gaseous CrO2(OH)(OtBu), name: (tert-butoxo)(hydroxo)dioxochromium
functional: ωB97M-V//ωB97X-D3(BJ)
E(anion, optimized) − E(anion, neutral geometry): -0.79 eV